DFT results

| formula | case | functional | remark | result |
|---|---|---|---|---|
| slab of Si(110) whose top-layer atoms are each capped with one H | etch step (*Si)(*SiH)2SiH + HBr(g) → (*SiH)2SiHBr + *SiH (HBr breaking the Si-Si back bond), A_cell = 1.25 nm² | transition-state theory on HSE06-D3(BJ)//r2SCAN+rVV10 with a CCSD(T) cluster correction | r2SCAN+rVV10 missed its lab check on barriers | log10 of the reaction rate per free site in s⁻¹ from the gas phase at 1 Torr and 25 °C -34.3; log10 of the reaction rate per free site in s⁻¹ from the gas phase at 1 Torr and 250 °C -18.3; log10 of the reaction rate per free site in s⁻¹ from the gas phase at 1 Torr and 600 °C -9.6; log10 k (k in s⁻¹, reaction from the adsorbed state, 25 °C) -27.3; log10 k (k in s⁻¹, reaction from the adsorbed state, 250 °C) -10.4 |
| amorphous In-Ga-O with In:Ga = 1:1 | O atom (of those within 4 Å) whose 1s level changes most at an O vacancy holding two H (charge 0) | HSE06 on r2SCAN geometries | such values missed their lab check; a learned potential made the glass; some sites include a lasting rearrangement of the glass | mean magnitude of the ¹⁷O quadrupolar coupling constant C_Q over 4 sites 3.59 MHz; min abs(C_Q) of ¹⁷O over 4 sites 3.01 MHz; highest absolute value of C_Q(¹⁷O) across 4 sites 4.14 MHz; spread (1 s.d.) in the absolute value of the nuclear quadrupole coupling constant C_Q of ¹⁷O among 4 sites 0.61 MHz |
| gas-phase dissociative ionization e⁻ + PPhCl2 → PCl2 + Ph⁺ + 2 e⁻ | - | B2GP-PLYP-D3(BJ)//ωB97X-D3(BJ) | not checked against measurements | thermochemical onset at 0 K 11.62 eV |
| H loss from adsorbed Co(CH₂CHCH₂)(CO)₃ to give Co(CH₂CHCH)(CO)₃* and H* on the Co/Si termination of CoSi(100) in the presence of preadsorbed Si (14.1 atoms nm⁻²) | slab cell with a surface area of 1.56 nm² | harmonic transition-state theory on r2SCAN+rVV10//rev-vdW-DF2 | the same calculation in rev-vdW-DF2 missed its lab check on clean surfaces' barriers; the surface itself rearranges; an adsorbed state may be short-lived; the slab's lower magnetic state isn't used; may be too fast, as any rise to the separated fragments isn't counted | 300 °C reverse rate constant per site at unit coverages, log10(k/s⁻¹) -2.2 |